According to HSE06 on r²SCAN geometries, an O vacancy (charge +1; the missing O was bonded to 3 In; nearest metals In at 1.8 Å, In at 2.0 Å, In at 2.2 Å, In at 3.6 Å and In at 3.6 Å) in In-Zn-O in the amorphous phase (In:Zn at. ratio 5:1) (remark: not checked against measurements; a learned potential made the glass; this form is never the stable one in HSE06) has a standard deviation of the whole ESR pattern from In, Ga and H hyperfine splittings of 282.5 mT, a standard deviation of the whole ESR pattern from In, Ga and H hyperfine splittings (without the nucleus that adds most) of 22.8 mT and a participation ratio of the spin (as a share of a cell of about 170 atoms) of 0.049.

At the CCSD(T)//PBE0-D3(BJ) level, the gas-phase reaction Zn(C2H5)I → ZnHI + C2H4 (remark: not checked against measurements) shows a reaction enthalpy at 298 K of 114.5 kJ/mol.

According to HSE06 ΔSCF on r²SCAN+rVV10 geometries, a Cl atom (in Cl4Mo; bonded to Mo, and to Al of the surface; Cl-Mo 2.63 Å, Cl-surface Al 2.23 Å) of the adsorbed product of the step MoCl5 → MoCl4* + Cl* on pristine α-Al2O3(0001) (adsorbed at a surface density of 0.73 × 10¹⁴ per cm²) (remark: not checked against measurements; the product may have lower forms) has a core-level Cl 2p3/2 binding-energy shift (relative to Cl bonded to H in gaseous HCl) of -3.03 eV.

At the r2SCAN meta-GGA level, an O atom (bonded to 3 In and 1 Ga; 3.49 Å from the defect) at interstitial H (charge +1; as a hydroxyl; nearest metals Zn at 2.2 Å, In at 2.6 Å, In at 2.7 Å, In at 2.8 Å and In at 2.9 Å) in amorphous 10:1:1 indium-gallium-zinc oxide (remark: such values missed their lab check; a learned potential made the glass) shows a quadrupole coupling C_Q of ¹⁷O of -1.90 MHz and a field-gradient asymmetry η of 0.69.

At the DFT (PBEsol) level, an anatase cell of 16 TiO2 units in which bismuth replaces 2 of the titanium atoms and 1 oxygen atom is missing (lowest-energy configuration found, relaxed to zero stress, space group P-1, parent anatase axes with a ≤ b, single domain at 0 K and constant strain) (remark: the same calculation in r2SCAN+rVV10 missed its lab check; the anatase cell is partly reconstructed) shows a lowest principal static permittivity of 30.3, a middle principal static permittivity of 38.1 and a highest principal static permittivity of 52.7.

According to HSE06 hybrid DFT, a Si atom (bonded to 1 H at 1.49 Å and 3 Si at 2.37 to 2.43 Å; 0.5 Å into the Si from the Si/SiO2 interface at the channel's upper face) in a stack of Hf0.5Zr0.5O2/SiO2 on Si(001) (remark: one small model of the interface) has an intrinsic-atomic-orbital (IAO) charge of Si (ground state) of 0.07 e.

At the PBEsol ΔSCF on r²SCAN+rVV10 geometries level, a C atom (bonded to H and 2 C, and to 2 W of the surface; C-C 1.48 to 1.52 Å, C-surface W 2.29 to 2.49 Å) of intact adsorbed RuCp2 on clean W(110) (adsorbed at a surface density of 0.88 × 10¹⁴ per cm²) (remark: not checked against measurements; partly dissociated, with a bond stretched by over 18%) shows a core-level C 1s binding-energy shift (relative to C bonded to H, 2 C and Ru in gaseous RuCp2, after adding the adsorbate-free surface's work function) of -0.28 eV.

According to HSE06 (partly with r²SCAN force constants) + T-matrix and Boltzmann transport, Sb on Ga's site in zinc-blende GaAs in F-43m (charge +1, 1 unpaired electron, no free-carrier scattering) (remark: the same calculation in r2SCAN missed its lab check on dopants that give free carriers; the defect's scattering is probably a little low; leaves out scattering by the defect's spin or reorientation; from a small supercell, whose images affect the defect strongly) has a threshold defect concentration (lowering the lattice thermal conductivity at 300 K by 10%) of 2.8e+18 cm⁻³ and a threshold defect concentration (lowering the lattice thermal conductivity at 300 K by 50%) of 7.5e+19 cm⁻³.

According to ωB97M-V//ωB97X-D3(BJ), gaseous Si(CF3) (name: (trifluoromethyl)silicon) has an adiabatic electron affinity of 1.76 eV.

According to B2GP-PLYP-D3(BJ)//ωB97X-D3(BJ), dissociative electron attachment to gas-phase SiH2 yielding H⁻ and SiH (remark: not checked against measurements) has a thermochemical threshold energy at 0 K of 2.63 eV.

At the HSE06 ΔSCF on r²SCAN+rVV10 geometries level, a surface Hf atom (bonded to 6 O, and to S of the adsorbate; 1.1 Å below the adsorbate-free surface's top heavy atom) beside intact adsorbed EtSH on bare monoclinic HfO2(-111) (coverage 0.76 per nm²) (remark: its lab check passed, but had no case like this; at best metastable, as a reacted form is lower; less sure for a transition metal in a compound) shows a core-level Hf 4f7/2 binding-energy shift (relative to the substrate's own line) of 0.18 eV.

According to r²SCAN with semicore states, an O atom (bonded to 2 In and 2 Ga at 1.94 to 2.21 Å) in In-Ga-O in the amorphous phase (In:Ga at. ratio 1:2) (non-defective cell, melt-quench realization 1) (remark: such values missed their lab check; a learned potential made the glass) has a quadrupole coupling C_Q of ¹⁷O of 1.81 MHz.

According to B2GP-PLYP-D3(BJ)//ωB97X-D3(BJ), the dissociative attachment process e + LaBr2 → Br + LaBr⁻ in the gas phase (remark: not checked against measurements; spin-contaminated) has a thermochemical threshold energy at 0 K of 3.74 eV.

According to r²SCAN on HSE06 geometries, Ga(i) in gallium(III) phosphide (charge 0, spin 1/2, about Cs symmetry, nucleus: P with 4 Ga at 2.35 to 2.36 Å, 5.31 Å from the atom with the most spin, mean of 2 alike) (remark: this charge is never the stable one; the state is in doubt; the isotropic part lacks core polarization) has an isotropic ³¹P hyperfine coupling a of 51.8 MHz and an axial ³¹P hyperfine coupling b (A∥ = a + 2b) of 4.08 MHz.

At the PBEsol (partly with r²SCAN force constants) + T-matrix and Boltzmann transport level, W(C) in 3C-silicon carbide (1×10²⁰ cm⁻³ defects in the +2 charge state, W displaced from the lattice site on relaxation, without phonon–carrier scattering) (remark: the same calculation in r2SCAN missed its lab check on dopants that give free carriers; from a small supercell, whose images affect the defect strongly) shows a mean phonon-defect scattering rate from the mass change alone (2 THz) of 4.8 ns⁻¹, a mean phonon-defect scattering rate from the mass change alone (3 THz) of 72 ns⁻¹, a mean phonon-defect scattering rate from the mass change alone (4 THz) of 790 ns⁻¹, a mean phonon-defect scattering rate from the mass change alone (6 THz) of 110 ns⁻¹, a mean phonon-defect scattering rate from the mass change alone (8 THz) of 66 ns⁻¹ and a mean phonon-defect scattering rate from the mass change alone (12 THz) of 94 ns⁻¹.

According to r2SCAN meta-GGA, an O atom (bonded to 2 In and 2 Zn at 1.98 to 2.23 Å) in amorphous 4:2:3 indium-gallium-zinc oxide (non-defective cell, melt-quench realization 2) (remark: such values missed their lab check; a learned potential made the glass) has a quadrupole coupling C_Q of ¹⁷O of 3.55 MHz and a field-gradient asymmetry η of 0.38.